Q: What does r2SCAN+rVV10 give for HfO2 in the orthorhombic Pbcn structure with 6.25% Si and 6.25% Ti substitution on the cation sublattice (stress-free, one quasi-random Hf28Si2Ti2O64 cell)?
A: The effective coordination number of oxygen is 2.8 and the average bond length lav of O is 2.040 Å.

Q: What does r2SCAN+rVV10 give for Mg/Mo-codoped HfO2 in the antipolar Pbca phase, 3.12 cation% Mg and 3.12 cation% Mo (stress-free, one quasi-random Hf30MgMoO64 cell)?
A: The effective coordination number of oxygen is 3.4 and the average bond length lav of O is 2.121 Å.